compound; space group; case; functional; remark; result
La2Pt3ZnSn4; P-4m2; (001) biaxial strain, ε = -1.5%; r2SCAN meta-GGA; doubtful; ΔE vs. the undeformed cell 2.317 meV atom⁻¹
Co4Cu5Ni; P2/m; -0.8% uniaxial strain along [100]; EAM (force field); -; "ΔE vs. the undeformed cell 0.390 meV atom⁻¹; longitudinal stress in uniaxial tension (+) or compression (−) -1.372 GPa"
Ba4RhP; C2/m; (001) biaxial strain, ε = -1.6%; MACE-MPA-0 (machine-learned potential); -; "ΔE vs. the undeformed cell 1.231 meV atom⁻¹; mean in-plane normal stress in the tension-positive convention -0.253 GPa"
φ-AgIn2; -; uniaxial [001] strain of +1.5%, laterally clamped; PET-MAD-S 1.6 (machine-learned potential); -; "ΔE vs. the undeformed cell 1.343 meV atom⁻¹; longitudinal stress in uniaxial tension (+) or compression (−) 1.249 GPa"
CrFePt6; P4/mmm; (110) biaxial strain, ε = -0.8%; MACE-MPA-0 (machine-learned potential); -; "ΔE vs. the undeformed cell 2.009 meV atom⁻¹; mean in-plane normal stress in the tension-positive convention -2.732 GPa"
KCO2H; Cmcm; -2% biaxial strain in the (100) plane; PET-OMat-S (machine-learned potential); -; "ΔE vs. the undeformed cell 1.371 meV atom⁻¹; mean in-plane normal stress in the tension-positive convention -0.759 GPa"
Mn3CoFe6Ni6; I4mm; uniaxial strain ∥ [001]: +1.5%; MEAM (force field); -; "ΔE vs. the undeformed cell 1.014 meV atom⁻¹; longitudinal stress in uniaxial tension (+) or compression (−) 1.907 GPa"
SrIr2B2; Fddd; +4.5% biaxial strain in the (001) plane, other dimensions held; PET-OMAD-S (machine-learned potential); -; "ΔE vs. the undeformed cell 65.89 meV atom⁻¹; mean in-plane normal stress in the tension-positive convention 14.11 GPa"
Sc2ZnSb4; P-4m2; (001) biaxial strain, ε = +0.8%; vdW-DF2; doubtful; ΔE vs. the undeformed cell 0.863 meV atom⁻¹
LiLa2NbO6; P21/c; uniaxial strain ∥ [001]: -0.5%; PET-MAD-S 1.6+D3(BJ) (machine-learned potential); -; "ΔE vs. the undeformed cell 0.155 meV atom⁻¹; longitudinal stress in uniaxial tension (+) or compression (−) -0.781 GPa"
perovskite RbCaH3; -; (001) biaxial strain, ε = +0.8%; r2SCAN meta-GGA; -; "ΔE vs. the undeformed cell 0.311 meV atom⁻¹; mean in-plane normal stress in the tension-positive convention 0.480 GPa"
KBa2BiO5; Immm; -1% biaxial strain in the (010) plane; r2SCAN meta-GGA; -; "ΔE vs. the undeformed cell 2.037 meV atom⁻¹; mean in-plane normal stress in the tension-positive convention -1.752 GPa"
Ru2IrO6; P-3m1; (0001) biaxial strain, ε = +0.8%; MACE-MPA-0 (machine-learned potential); -; "ΔE vs. the undeformed cell 1.401 meV atom⁻¹; mean in-plane normal stress in the tension-positive convention 2.827 GPa"
Cu2HfTe3; C2/m; uniaxial strain ∥ [100]: -2.4%; SevenNet-0 (machine-learned potential); -; "ΔE vs. the undeformed cell 2.050 meV atom⁻¹; longitudinal stress in uniaxial tension (+) or compression (−) -1.073 GPa"
brownmillerite Sr2In2O5; Ima2; -1.6% biaxial strain in the (100) plane; r2SCAN meta-GGA; -; "ΔE vs. the undeformed cell 4.422 meV atom⁻¹; mean in-plane normal stress in the tension-positive convention -2.703 GPa"
Ga2Al4P3Sb3; P-4m2; (001) biaxial strain, ε = -3.6%; r2SCAN meta-GGA; -; "ΔE vs. the undeformed cell 24.32 meV atom⁻¹; mean in-plane normal stress in the tension-positive convention -4.580 GPa"
RuPt2NiAl4; Cmmm; (010) biaxial strain, ε = +1%; PET-OMat-S (machine-learned potential); -; "ΔE vs. the undeformed cell 1.023 meV atom⁻¹; mean in-plane normal stress in the tension-positive convention 1.087 GPa"
LaTaN2O; Fmmm; -0.75% biaxial strain in the (001) plane; PET-MAD-S 1.6+D3(BJ) (machine-learned potential); -; "ΔE vs. the undeformed cell 1.721 meV atom⁻¹; mean in-plane normal stress in the tension-positive convention -2.910 GPa"
ScNiGa; P-62m; uniaxial strain ∥ [1-100]: +1.5%; PET-OMat-S (machine-learned potential); doubtful: it relaxed to a cell whose proportions differ from the given one's by over 8%; "ΔE vs. the undeformed cell 1.247 meV atom⁻¹; longitudinal stress in uniaxial tension (+) or compression (−) 1.760 GPa"
Hg2Zn3S2Te3; R3m; uniaxial strain ∥ [1-100]: -1.5%; MACE-MPA-0 (machine-learned potential); -; "ΔE vs. the undeformed cell 0.846 meV atom⁻¹; longitudinal stress in uniaxial tension (+) or compression (−) -0.627 GPa"
BaCd2P2; P-3m1; (11-20) biaxial strain, ε = -3%; DFT (PBEsol); -; "ΔE vs. the undeformed cell 18.25 meV atom⁻¹; mean in-plane normal stress in the tension-positive convention -3.999 GPa"
PbBi2S4; R-3m; (0001) biaxial strain, ε = -2%; vdW-DF-C09; -; "ΔE vs. the undeformed cell 6.077 meV atom⁻¹; mean in-plane normal stress in the tension-positive convention -1.925 GPa"
HfO2; Pca21; uniaxial [001] strain of -2.25%, laterally clamped; r2SCAN meta-GGA; doubtful: two programs disagree under PBEsol; ΔE vs. the undeformed cell 7.189 meV atom⁻¹
Co3Ni4; R3; +3% shear deformation between [1-100] and [0001]; MEAM (force field); -; "ΔE vs. the undeformed cell 2.493 meV atom⁻¹; σ_shear 2.433 GPa"
orthorhombic SiS2; -; uniaxial strain ∥ [001]: +2%; MACE-MPA-0+D3(BJ) (machine-learned potential); -; "ΔE vs. the undeformed cell 3.529 meV atom⁻¹; longitudinal stress in uniaxial tension (+) or compression (−) 2.328 GPa"
delafossite CuAlO2; R-3m; uniaxial [0001] strain of +2%, laterally clamped; LAK; -; "ΔE vs. the undeformed cell 6.669 meV atom⁻¹; longitudinal stress in uniaxial tension (+) or compression (−) 11.19 GPa"
Zr27O49; P3m1; (11-20) biaxial strain, ε = +1.6%; MACE-MPA-0 (machine-learned potential); -; "ΔE vs. the undeformed cell 4.869 meV atom⁻¹; mean in-plane normal stress in the tension-positive convention 3.719 GPa"
NbCo2NiSi5; P3m1; uniaxial [1-100] strain of +1.5%, laterally clamped; PET-MAD-S 1.6 (machine-learned potential); -; "ΔE vs. the undeformed cell 2.725 meV atom⁻¹; longitudinal stress in uniaxial tension (+) or compression (−) 4.202 GPa"
Cd2HfTiO6; R3; uniaxial [0001] strain of +3%, laterally clamped; DFT (PBEsol); -; "ΔE vs. the undeformed cell 6.052 meV atom⁻¹; longitudinal stress in uniaxial tension (+) or compression (−) 5.530 GPa"
MgHg7S4Se4; P3m1; (11-20) biaxial strain, ε = -1.2%; DFT (PBEsol); -; "ΔE vs. the undeformed cell 1.633 meV atom⁻¹; mean in-plane normal stress in the tension-positive convention -0.770 GPa"
SrHg2Ga2; P4/nmm; (110) biaxial strain, ε = -2%; DFT (PBEsol); -; "ΔE vs. the undeformed cell 6.496 meV atom⁻¹; mean in-plane normal stress in the tension-positive convention -1.958 GPa"
MnFe3Pd3Ni; Pmm2; (001) biaxial strain, ε = +2.4%; SevenNet-l3i5 (machine-learned potential); -; "ΔE vs. the undeformed cell 13.46 meV atom⁻¹; mean in-plane normal stress in the tension-positive convention 6.819 GPa"